Simulation summary

## a-SiO2 (4.1 OH/nm²), band of the antisymmetric Si-C stretch of CH3 bonded to Si (mixed with the rock of CH3 bonded to Si; motion of the slab's own bonds; 2 modes per cell) at the reacting site after the step O-H* + SiMe3Cl → O-SiMe3* + HCl, simulation cell of 1.5 nm²
r2SCAN+rVV10 results
remark: not checked against measurements; one small patch, and a learned potential made the glass; the product may have lower forms; less sure, as it couples to atoms that were held
IIR per cell (E ⊥ surface): 24 km/mol